DFT results

| Compound | System | Theory | Remark | Result |
|---|---|---|---|---|
| Cl₂ on aminated m-HfO₂(001) with 3.8 nm⁻² of bridging NH₂ and 3.8 nm⁻² of bridging OH | not dissociated, surface concentration 0.95E14 cm-2 | r2SCAN+rVV10 | the surface is metastable, as it has a lower form; at best metastable, as a reacted form is lower in r2SCAN+rVV10; a bond of the surface opens | net charge of the adsorbed species by Bader partitioning -0.48 e; E_vac(after adsorption) − E_vac(before adsorption) 0.93 eV |
| cyclo-C(CH₂)CHCHCHCH 1,3-cyclohexadiene Ir species adsorbed on Ir(100) | chd: 1,3-cyclohexadiene | rev-vdW-DF2 | an adsorbate's ring lies on the surface, and has nearly left its metal | net charge of the adsorbed species by Bader analysis -0.14 e; ΔΦ upon adsorption (1 adsorbate per 1.86 nm²) -1.17 eV; ω_max of the adsorbate (harmonic) 3106 cm^-1 |
| CH₃NCCH on the θ-CuAl₂(101) surface terminated by Al and Cu | - | rev-vdW-DF2 | - | net charge of the adsorbed species by Bader analysis -2.35 e; ΔΦ upon adsorption (1 adsorbate per 1.41 nm²) -0.41 eV; ω_max of the adsorbate (harmonic) 3018 cm^-1 |
| O2 adsorbed on Rh(111) precovered with 3.0 PF3 per nm² | 1.01 nm² cell | rev-vdW-DF2 | - | net charge of the adsorbed species by Bader analysis -0.73 e; work function change upon adsorption, ΔΦ 0.12 eV; ω_max of the adsorbate (harmonic) 671 cm^-1 |
| atomic N adsorbate on a bare monoclinic WO₃(001) slab | at an adsorbate coverage of 0.92 per square nanometre | r2SCAN+rVV10 | at best metastable, as a reacted form is lower in r2SCAN+rVV10 | net charge of the adsorbed species by Bader partitioning -0.11 e; E_vac(after adsorption) − E_vac(before adsorption) 0.04 eV; magnitude of the net Hirshfeld spin moment on the adsorbate 0.47 μ_B |
| atomic I on C₂H₅-precovered Ru(0001) (4.9 C₂H₅/nm²) | A = 1.02 nm² | rev-vdW-DF2 | the layer has a lower arrangement that the search missed; the search may have missed a lower arrangement of the layer | net charge of the adsorbed species by Bader analysis -0.20 e; work function change upon adsorption, ΔΦ 0.12 eV; ω_max of the adsorbate (harmonic) 124 cm^-1 |
| AlH(CH₂CHCH₂) adsorbed on the Al-terminated NiAl(100) surface | - | rev-vdW-DF2 | some starts fell apart, so it may be short-lived | net charge of the adsorbed species by Bader analysis -1.99 e; ΔΦ upon adsorption (1 adsorbate per 1.0 nm²) -0.14 eV; ω_max of the adsorbate (harmonic) 2937 cm^-1 |
| C2H2 adsorbed on Si-terminated NiSi2(111) precovered with 15.6 Si per nm² | 1.15 nm² cell | rev-vdW-DF2 | the surface itself rearranges; the layer rearranges into a lower form than its reference | net charge of the adsorbed species by Bader analysis -1.27 e; work function change upon adsorption, ΔΦ -0.39 eV; ω_max of the adsorbate (harmonic) 3037 cm^-1 |
| Al(CH₃)₂Cl adsorbate on the CoAl(110) slab with mixed Al–Co termination and a pre-existing Al adlayer of 14.3 atoms/nm² | A = 0.91 nm² | rev-vdW-DF2 | it may split as it lands | net charge of the adsorbed species by Bader analysis -0.98 e; work function change upon adsorption, ΔΦ -0.13 eV; ω_max of the adsorbate (harmonic) 3016 cm^-1 |
| GaN(0001) with OH on three of every four top Ga atoms and H₂O on the fourth, with adsorbed H₂O₂ | not dissociated, surface concentration 0.95E14 cm-2 | r2SCAN+rVV10 | the slab has an unscreened polarization field; the surface is metastable, as it has a lower form; at best metastable, as a reacted form is lower in r2SCAN+rVV10 | net charge of the adsorbed species by Bader partitioning -0.01 e; E_vac(after adsorption) − E_vac(before adsorption) 0.65 eV |
| Si2H6 adsorbed on Si-terminated MnP-type RhSi(011) (axes b < a < c) precovered with 4.4 PF3 per nm² | A = 1.58 nm² | rev-vdW-DF2 | an adsorbed state may be short-lived | net charge of the adsorbed species by Bader analysis 0.04 e; work function change upon adsorption, ΔΦ 0.00 eV; ω_max of the adsorbate (harmonic) 2168 cm^-1 |
| SiH₃Cl on the Si-terminated (112) surface of tetragonal MoSi₂ bearing 4.0 PF₃ species per nm² | A = 1.24 nm² | rev-vdW-DF2 | an adsorbed state may be short-lived; the layer has a lower arrangement that the search missed; the search may have missed a lower arrangement of the layer | net charge of the adsorbed species by Bader analysis -0.04 e; work function change upon adsorption, ΔΦ 0.24 eV; ω_max of the adsorbate (harmonic) 2199 cm^-1 |
| SiH₄ adsorbed on Si-terminated PtSi(011) (b < a < c) precovered with 5.7 F nm⁻² | A = 1.58 nm² | rev-vdW-DF2 | the surface itself rearranges; the layer rearranges into a lower form than its reference; it may split as it lands | net charge of the adsorbed species by Bader analysis 0.05 e; work function change upon adsorption, ΔΦ -0.14 eV; ω_max of the adsorbate (harmonic) 2200 cm^-1 |
| Ru(CH₃C(CH₂)CH₃)Cl(CO)₃ on Al/Ru-terminated RuAl(110) | - | rev-vdW-DF2 | a ligand is bound by another atom than usual | net charge of the adsorbed species by Bader analysis -2.27 e; ΔΦ upon adsorption (1 adsorbate per 1.77 nm²) -0.30 eV; ω_max of the adsorbate (harmonic) 3119 cm^-1 |
| Ti(HN(CH3)2)(N(CH3)2)Cp(NH) adsorbed on N/Ti-terminated TiN(100) | - | rev-vdW-DF2 | some starts fell apart, so it may be short-lived | net charge of the adsorbed species by Bader analysis -0.48 e; ΔΦ upon adsorption (1 adsorbate per 1.34 nm²) -0.78 eV; ω_max of the adsorbate (harmonic) 3390 cm^-1 |
| WF6 adsorbed on hydroxylated α-Al2O3(0001), with 5.1 terminal OH and 5.1 bridging OH per nm² | coverage 0.73 per nm², intact | r2SCAN+rVV10 | at best metastable, as a reacted form is lower in r2SCAN+rVV10 | net charge of the adsorbed species by Bader partitioning -0.28 e; E_vac(after adsorption) − E_vac(before adsorption) 0.19 eV |
| atomic O adsorbed on Si-terminated tetragonal WSi2(112) precovered with 12.1 O per nm² | 1.24 nm² cell | rev-vdW-DF2 | the surface itself rearranges; the layer rearranges into a higher form than its reference, and a lower one may exist; may include a further rebuilding of the surface | net charge of the adsorbed species by Bader analysis -1.31 e; work function change upon adsorption, ΔΦ 0.24 eV; ω_max of the adsorbate (harmonic) 683 cm^-1 |
| SiH3Cl adsorbed on Si-terminated C54-TiSi2(111) precovered with 3.9 (Cp) per nm² | A = 1.82 nm² | rev-vdW-DF2 | the layer has a lower arrangement that the search missed | net charge of the adsorbed species by Bader analysis -0.03 e; work function change upon adsorption, ΔΦ 0.15 eV; ω_max of the adsorbate (harmonic) 2220 cm^-1 |
| Al(CH₃)₂ adsorbed on the N(CH₃)₂-precovered Al-terminated Al₃Ta(110) surface (3.6 N(CH₃)₂/nm²) | A = 1.4 nm² | rev-vdW-DF2 | the layer rearranges into a higher form than its reference, and a lower one may exist | net charge of the adsorbed species by Bader analysis 0.16 e; work function change upon adsorption, ΔΦ 0.25 eV; ω_max of the adsorbate (harmonic) 3023 cm^-1 |
| (CH₃)₃CN-precovered Mo(110) (2.9 (CH₃)₃CN per nm²) with adsorbed (CH₃)₃CNH₂ | A = 1.75 nm² | rev-vdW-DF2 | - | net charge of the adsorbed species by Bader analysis -0.01 e; work function change upon adsorption, ΔΦ -0.27 eV; ω_max of the adsorbate (harmonic) 3329 cm^-1 |
| Si₂H₆-adsorbed hydroxylated bixbyite In₂O₃ (111) surface, 3.4 bridging OH groups/nm² | not dissociated, surface concentration 0.56E14 cm-2 | r2SCAN+rVV10 | at best metastable, as a reacted form is lower in r2SCAN+rVV10; a bond of the surface opens; some Bader basins are ill defined | net charge of the adsorbed species by Bader partitioning 0.18 e |
| SiF₃ adsorption on the Ru/Si-terminated CsCl-type RuSi(110) surface bearing 3.1 Cl per nm² | A = 0.97 nm² | rev-vdW-DF2 | - | net charge of the adsorbed species by Bader analysis -0.08 e; work function change upon adsorption, ΔΦ 0.55 eV; ω_max of the adsorbate (harmonic) 854 cm^-1 |
| Si₂Cl₆ adsorbed on Si-terminated IrSi(011) (b < a < c) precovered with 10.2 P nm⁻² | A = 1.57 nm² | rev-vdW-DF2 | - | net charge of the adsorbed species by Bader analysis -0.07 e; work function change upon adsorption, ΔΦ 0.00 eV; ω_max of the adsorbate (harmonic) 576 cm^-1 |
| cyclo[CCH2CH2CHCCHCH2CH] adsorbed on Pt(111) | - | rev-vdW-DF2 | - | net charge of the adsorbed species by Bader analysis 0.02 e; ΔΦ upon adsorption (1 adsorbate per 1.29 nm²) -1.21 eV; ω_max of the adsorbate (harmonic) 2980 cm^-1 |